Computed values

| compound | space group | method | volume [Å³ per atom] |
|---|---|---|---|
| RbAuC₂ | P4/mmm | HSE06 | 27.0 |
| Sr₄AsPClBr | P2/m | LDA | 29.2 |